crystal & symmetry & system & method & remark & result \\
\hline
CdZr3Se & #63 & - & r2SCAN & - & density of states within about 0.2 eV of the Fermi energy 0.775 states/eV per atom; Voigt–Reuss–Hill shear modulus 39.17 GPa; E_VRH 104.3 GPa; ν_VRH 0.331; longitudinal sound speed in the polycrystalline material 4.733 km s⁻¹; transverse wave speed cT in a polycrystalline solid 2.380 km s⁻¹ \\
WC-type NbN & P-6m2 & +3% shear strain between [0001] and [11-20] & PBEsol & - & density of states within about 0.2 eV of the Fermi energy 0.128 states/eV per atom; strain energy 7.004 meV/atom; shearing stress 7.016 GPa \\
B2 RuAl & - & +4.5% [001]/[110] shear strain & r2SCAN & - & density of states within about 0.2 eV of the Fermi energy 0.744 states/eV per atom; mean magnitude of the group velocity on the Fermi surface 5.826 10⁵ m/s; strain energy 11.59 meV/atom; shearing stress 6.261 GPa \\
La2YAg & #139 & - & PBEsol & - & density of states within about 0.2 eV of the Fermi energy 1.282 states/eV per atom \\
Ta3Ni & #223 & - & LDA (VWN) & doubtful: the average over energy may be far from the value at the Fermi level itself, and can even change the other way & density of states within about 0.2 eV of the Fermi energy 1.002 states/eV per atom \\
TaZr4W5 & #123 & - & LDA & - & density of states within about 0.2 eV of the Fermi energy 1.422 states/eV per atom \\
Au6CdBi & #25 & - & PBEsol & - & density of states within about 0.2 eV of the Fermi energy 0.241 states/eV per atom \\
V3Ta2Al & #123 & - & r2SCAN & - & density of states within about 0.2 eV of the Fermi energy 0.971 states/eV per atom \\
Ti3VRu4 & #123 & - & AM05 & - & density of states within about 0.2 eV of the Fermi energy 0.575 states/eV per atom \\
Ni7Ge & #187 & - & PBEsol+SOC & - & density of states within about 0.2 eV of the Fermi energy 1.548 states/eV per atom; largest atomic spin magnetic moment 0.526 Bohr magnetons; magnitude of the largest atomic orbital magnetic moment 0.058 Bohr magnetons \\
CuPd4Se & #12 & - & PBEsol & - & density of states within about 0.2 eV of the Fermi energy 0.618 states/eV per atom; Voigt–Reuss–Hill shear modulus 36.44 GPa; E_VRH 102.0 GPa; ν_VRH 0.399; longitudinal sound speed in the polycrystalline material 4.479 km s⁻¹; transverse wave speed cT in a polycrystalline solid 1.834 km s⁻¹ \\
rock-salt CrC & - & (001) plane strained biaxially by -3% & WC & - & density of states within about 0.2 eV of the Fermi energy 0.980 states/eV per atom; mean magnitude of the group velocity on the Fermi surface 3.295 10⁵ m/s; largest atomic spin magnetic moment 0.000 Bohr magnetons \\
Pd2Si & P-62m & -3% biaxial strain in the (11-20) plane & PBEsol & - & density of states within about 0.2 eV of the Fermi energy 0.198 states/eV per atom; strain energy 14.09 meV/atom; direction-averaged in-plane stress σip (positive for tension) -5.383 GPa \\
Sb3Te4 & #166 & - & LDA & doubtful & density of states within about 0.2 eV of the Fermi energy 0.480 states/eV per atom \\
La2Pt2In & #127 & - & PBEsol & doubtful & density of states within about 0.2 eV of the Fermi energy 0.563 states/eV per atom \\
W2As2Se & R-3m & - & rev-vdW-DF2 & - & density of states within about 0.2 eV of the Fermi energy 0.498 states/eV per atom \\